Computed values

HgCdSe2 (space group P3m1) | SevenNet-0+D3(BJ) (machine-learned potential) | volume per atom 29 A^3/atom
ordered Ta0.5Nb0.5WO4 (space group Cmm2, orthorhombic) | PBEsol | volume per atom 11 A^3/atom